Computed values

Task: estimate the r2SCAN on r2SCAN+rVV10 geometries result for a surface Mo atom (bonded to 2 O and 10 Mo, and to N of the adsorbate; 1.1 Å below the adsorbate-free surface's top heavy atom) beside intact adsorbed benzotriazole on Mo(110)-(2×1) with 0.5 ML of O in threefold hollow sites (coverage 0.89 × 10¹⁴ cm⁻²).
Answer: Bader charge on Mo in the ground state 0.78 e and Bader atomic charge q(Mo) in the core-hole final state, hole charge counted 0.32 e